Compound & System & Method & Remark & Result \\
\hline
amorphous InGaZnO$_{4}$ (a-InGaZnO$_{4}$) & In atom (bonded to 5 O at 2.05 to 2.24 Å), undefected host, quenched structure no. 1 & r2SCAN with semicore states & such values missed their lab check, which had only other elements; a learned potential made the glass & ¹¹⁵In quadrupolar coupling constant C_Q 287 MHz \\
amorphous In-Ga-Zn oxide (In:Ga:Zn = 2:1:1) & In atom (neighbours O at 1.97, 2.04, 2.07 and 2.23 Å; nearest metal In at 3.16 Å; 2.47 Å from the defect) at an O vacancy (charge +2; the missing O was bonded to 2 In and 1 Zn; nearest metals In at 2.5 Å, In at 2.5 Å, Zn at 2.6 Å, Ga at 2.7 Å and Ga at 3.4 Å) & r2SCAN & such values missed their lab check, which had only other elements; a learned potential made the glass & ¹¹⁵In quadrupolar coupling constant C_Q 467 MHz; asymmetry η$_{Q}$ of the quadrupole coupling tensor 0.87 \\
amorphous In-Zn oxide (In:Zn = 2:1) & In atom (bonded to 5 O at 2.08 to 2.21 Å), defect-free, quenched sample 2 & r2SCAN & such values missed their lab check, which had only other elements; a learned potential made the glass & ¹¹⁵In quadrupolar coupling constant C_Q 213 MHz; asymmetry η$_{Q}$ of the quadrupole coupling tensor 0.83 \\
amorphous In-Ga-Zn-O (In:Ga:Zn = 3:1:1) & In atom (bonded to 6 O; 3.37 Å from the defect) at an O vacancy (charge +2; the missing O was bonded to 1 In and 2 Ga; nearest metals Ga at 2.0 Å, In at 2.1 Å, Ga at 2.3 Å, Zn at 2.7 Å and In at 3.4 Å) & r2SCAN & such values missed their lab check, which had only other elements; a learned potential made the glass; the sign means little, as η is near 1 & ¹¹⁵In quadrupolar coupling constant C_Q -144 MHz; asymmetry η$_{Q}$ of the quadrupole coupling tensor 0.97 \\
amorphous In-Ga-Zn-O (In:Ga:Zn = 5:1:6) & In atom (bonded to 5 O at 2.08 to 2.26 Å), undefected host, quenched structure no. 4 & LAK on r2SCAN geometries & such values missed their lab check, which had only other elements; a learned potential made the glass; the sign means little, as η is near 1 & ¹¹⁵In quadrupolar coupling constant C_Q 135 MHz \\
amorphous In-Ga-Zn oxide (In:Ga:Zn = 1:3:2) & In atom (with a share of the trapped electrons; neighbours O at 2.07, 2.17 and 2.24 Å; nearest metal In at 2.91 Å; 1.82 Å from the defect) at an O vacancy (charge 0; the missing O was bonded to 2 In, 1 Ga and 1 Zn; nearest metals In at 1.8 Å, In at 1.9 Å, Ga at 2.2 Å, Zn at 2.5 Å and Ga at 3.6 Å) & LAK on r2SCAN geometries & such values missed their lab check, which had only other elements; a learned potential made the glass; the sign means little, as η is near 1 & ¹¹⁵In quadrupolar coupling constant C_Q 289 MHz; asymmetry η$_{Q}$ of the quadrupole coupling tensor 0.99 \\
amorphous In-Ga-Zn-O (In:Ga:Zn = 3:1:2) & In atom (bonded to 6 O; to 5 O without the defect; 2.66 Å from the defect) at interstitial H (charge -1; as a hydroxyl; nearest metals Zn at 2.2 Å, In at 2.4 Å, In at 2.6 Å, In at 2.7 Å and Ga at 3.0 Å) & HSE06 on r2SCAN geometries & such values missed their lab check, which had only other elements; a learned potential made the glass; metals trap two of the electrons, and in HSE06 such forms are almost never as stable as charge +1 & ¹¹⁵In quadrupolar coupling constant C_Q 171 MHz \\
amorphous In-Ga-Zn-O (In:Ga:Zn = 2:1:2) & In atom (bonded to 5 O; 3.48 Å from the defect) at an O vacancy (charge +2; the missing O was bonded to 2 Ga and 1 Zn; nearest metals Zn at 2.1 Å, Ga at 2.3 Å, Ga at 2.8 Å, Zn at 3.1 Å and In at 3.1 Å) & LAK on r2SCAN geometries & such values missed their lab check, which had only other elements; a learned potential made the glass & ¹¹⁵In quadrupolar coupling constant C_Q -174 MHz \\
amorphous In$_{2}$O$_{3}$ (a-In$_{2}$O$_{3}$) & In atom (bonded to 6 O; 3.61 Å from the defect) at interstitial H (charge -1; as H on metal; nearest metals In at 1.8 Å, In at 2.2 Å, In at 2.8 Å, In at 3.4 Å and In at 3.5 Å) & HSE06 on r2SCAN geometries & such values missed their lab check, which had only other elements; a learned potential made the glass; usually not the lowest form at this charge; the sign means little, as η is near 1 & ¹¹⁵In quadrupolar coupling constant C_Q -192 MHz \\
amorphous In-Ga-Zn-O (In:Ga:Zn = 4:2:3) & In atom (bonded to 5 O; 3.76 Å from the defect) at an O vacancy holding one H (charge +1; as H on metal; the missing O was bonded to 1 In, 1 Ga and 2 Zn; nearest metals Zn at 1.9 Å, Zn at 2.0 Å, Ga at 2.9 Å, Ga at 3.0 Å and In at 3.7 Å) & r2SCAN & such values missed their lab check, which had only other elements; a learned potential made the glass; includes a lasting rearrangement of the glass & ¹¹⁵In quadrupolar coupling constant C_Q 246 MHz; asymmetry η$_{Q}$ of the quadrupole coupling tensor 0.39 \\
amorphous ternary oxide containing indium and gallium in a mole ratio of 3 to 1 & In atom (bonded to 6 O; 2.76 Å from the defect) at interstitial H (charge -1; as a hydroxyl; nearest metals In at 2.6 Å, In at 2.6 Å, In at 2.6 Å, In at 2.8 Å and In at 3.1 Å) & LAK on r2SCAN geometries & such values missed their lab check, which had only other elements; a learned potential made the glass; it may ionize in a larger cell; metals trap two of the electrons, and in HSE06 such forms are almost never as stable as charge +1; includes a lasting rearrangement of the glass; the sign means little, as η is near 1 & ¹¹⁵In quadrupolar coupling constant C_Q -128 MHz \\